Computed values

| crystal | symmetry | functional | remark | m_h* (harmonic average over directions) [m0] |
|---|---|---|---|---|
| PbMn2Cl6 | P-31m | DFT (PBEsol) | doubtful | 1.214 |